DFT results

crystal & symmetry & case & functional & result \\
\hline
Ni$_{3}$Pt$_{4}$Cu & P4/mmm & under 5 GPa & PBEsol & density of states within about 0.2 eV of the Fermi level 1.343 states/eV per atom; spin polarisation near the Fermi level -38.59 %; largest spin moment on one atom 0.700 μB \\
La$_{2}$Pt$_{3}$Ag$_{3}$ & Amm2 & (001)-plane biaxial strain: +3.6% & r2SCAN+rVV10 & density of states within about 0.2 eV of the Fermi level 0.473 states/eV per atom \\
Mo3PtB4 & Pmmm & - & HSE06 & density of states within about 0.2 eV of the Fermi level 0.331 states/eV per atom \\
Ni$_{2}$CuIn$_{2}$ & P3m1 & fixed Ni$_{2}$AgIn$_{2}$ cell & LDA & density of states within about 0.2 eV of the Fermi level 0.612 states/eV per atom \\
Ti$_{5}$WMn$_{4}$ & P4/mmm & under 4 GPa & r2SCAN & density of states within about 0.2 eV of the Fermi level 1.072 states/eV per atom \\
Mo2ReS4Se2 & Cm & at 1 GPa & r2SCAN+D3(BJ) & density of states within about 0.2 eV of the Fermi level 0.552 states/eV per atom \\
MoPd & Pmma & - & PBEsol & density of states within about 0.2 eV of the Fermi level 0.821 states/eV per atom; mean Fermi velocity 3.618 10⁵ m/s \\
YAuPb & P6$_{3}$/mmc & - & r2SCAN & density of states within about 0.2 eV of the Fermi level 0.504 states/eV per atom \\
Zr$_{4}$MoN$_{5}$ & R$\bar{3}$m & - & r2SCAN & density of states within about 0.2 eV of the Fermi level 0.451 states/eV per atom \\
Tl4Bi3Sb & I4/mmm & - & PBEsol & density of states within about 0.2 eV of the Fermi level 0.471 states/eV per atom \\
Ru$_{3}$Ni$_{2}$Cu & P4mm & (001)-plane biaxial strain: -1.5% & r2SCAN & density of states within about 0.2 eV of the Fermi level 1.167 states/eV per atom; energy relative to the unstrained cell 5.056 meV/atom; mean in-plane stress, positive in tension -4.358 GPa \\
Au$_{3}$VO$_{4}$ & I$\bar{4}$2m & - & r2SCAN & density of states within about 0.2 eV of the Fermi level 0.332 states/eV per atom \\
Mn$_{2}$FeCoC$_{4}$ & I$\bar{4}$ & fixed Mn$_{2}$FeCoN$_{4}$ cell & BEEF-vdW & density of states within about 0.2 eV of the Fermi level 0.391 states/eV per atom; spin polarisation near the Fermi level -92.69 %; largest spin moment on one atom 0.757 μB \\
TiAgPtAl & I$\bar{4}$m2 & - & HSE06 & density of states within about 0.2 eV of the Fermi level 0.255 states/eV per atom; mean Fermi velocity 3.265 10⁵ m/s \\
Ti$_{3}$HfCN$_{3}$ & P4/mmm & +4.5% uniaxial deformation along [110] & OFR2 & density of states within about 0.2 eV of the Fermi level 0.401 states/eV per atom \\
Sn$_{2}$Zn$_{2}$SeTe$_{3}$ & R$\bar{3}$m & - & PBEsol & density of states within about 0.2 eV of the Fermi level 0.251 states/eV per atom \\